Simulation summary

When an In atom (with a share of the trapped electrons; neighbours O at 2.04, 2.05, 2.23, 2.35 and 2.49 Å; nearest metal Ga at 3.00 Å; 2.1 Å from the defect) at an O vacancy (charge 0; the missing O was bonded to 2 In and 2 Zn; nearest metals Zn at 1.7 Å, In at 1.9 Å, In at 2.1 Å, Zn at 2.6 Å and Zn at 3.2 Å) in amorphous InGaZnO4 (cooled at 270 K/ps) is calculated with HSE06 on r²SCAN geometries (remark: such values missed their lab check, which had only other elements; a learned potential made the glass), the indium-115 quadrupolar coupling C_Q is -360 MHz and the electric-field-gradient (EFG) asymmetry η is 0.48. We ran DD-RSH-CAM on a Ni_B center in zinc-blende boron nitride (remark: less sure for a partly filled d or f shell; this method missed its lab check) and found that its (+/0) level relative to the valence band maximum is 0.17 eV, its (+/0) level's depth below the conduction band minimum is 6.37 eV, its (0/−) level relative to the valence band maximum is 2.96 eV and its (0/−) level's depth below the conduction band minimum is 3.58 eV. When the electron-impact fragmentation of HfCl4(AsH3) gas into the cation HfCl3(AsH3)⁺ and the atomic anion Cl⁻ is calculated with B2GP-PLYP-D3(BJ)//ωB97X-D3(BJ) (remark: not checked against measurements), the thermochemical threshold at 0 K is 7.72 eV. When the twin lamella three spacings thick on (111) in InP in F-43m (both faces together, repeated every 51 Å) is calculated with HSE06 on r²SCAN geometries (remark: not checked against measurements; a shift away from the gap comes only from the repetition), the calculated BGN is -0.006 eV, the valence band maximum relative to that of the perfect crystal is 0.007 eV and the ΔE_c relative to the perfect crystal (positive = higher in energy) is 0.013 eV. When AlMe2(OiPr) adsorbed on Si(100)-(2×1), with one H on each dimer atom (associative (non-dissociative) adsorption at 0.85 nm⁻²) is calculated with r²SCAN+rVV10 (remark: at best metastable, as a reacted form is lower in r2SCAN+rVV10), the surface deformation energy is 0.02 eV, the adsorbate distortion energy is 0.05 eV, the E_int between the deformed adsorbate and surface is -0.62 eV and the nonlocal dispersion contribution to the adsorption energy is -0.37 eV. We ran HSE06 + one-dimensional multiphonon theory on a Ge_i center in zinc-blende SiGe (ordered compound, not a random alloy, M_tot(q = +2) = 0 μB, M_tot(q = +1) = 1 μB) (remark: one charge is never the lowest (negative U); from an extrapolated curve; other routes probably dominate; depends on where the coupling is taken; such values missed their lab check badly, and real capture can be far faster) and found that its direct multiphonon electron capture cross-section at 300 K, charge state +2 is 4.4e-17 cm², its direct multiphonon electron capture cross-section at 150 K, charge state +2 is 3.7e-18 cm², its direct multiphonon electron capture cross-section at 450 K, charge state +2 is 1.6e-16 cm², its direct multiphonon rate coefficient for electron capture at T = 300 K into the defect with initial charge q = +2 is 8.9e-10 cm³/s and its E_σ for electron capture near 300 K, initial charge state q = +2 is 0.09 eV. When the reaction AlH2(iPr-amd)* → AlH(iPr-amd)* + H* on Al/Co-terminated CoAl(110) (iPr-amd: N,N'-diisopropylacetamidinate) is calculated with r²SCAN+rVV10//rev-vdW-DF2 (remark: this method puts whole depositions too far uphill; the slab's lower magnetic state isn't used), the Δ_rE for separately adsorbed species is -0.05 eV. When the gas-phase dissociative ionization e⁻ + In(allyl)2 → In(allyl) + allyl⁺ + 2 e⁻ is calculated with PBE0-D3(BJ)//ωB97X-D3(BJ) (remark: not checked against measurements; a structure keeps a stray imaginary mode), the thermochemical threshold at 0 K is 8.49 eV.